Calculated properties

With r2SCAN+U, we obtain for cubic Ba$_{2}$CeTcO$_{6}$ (Fm$\bar{3}$m) a net magnetic moment μ of 0.00 μB per atom. Calculations on Cs5H4 (P-3m1) with r2SCAN+rVV10 yield a net magnetic moment μ of 0.00 μB per atom. With r2SCAN, we obtain for monoclinic YBiO$_{4}$ (P2/c) a mass density of 7.62 g/cm^3, an E$_{compound}$ − E$_{competing}$ phases of -8 meV/atom and a cohesive energy (E$_{coh}$) of 5.17 eV atom⁻¹. Calculations on TaIr7 (P-6m2) with r2SCAN yield a shear modulus G of 219 GPa and an elastic modulus (E) of 546 GPa.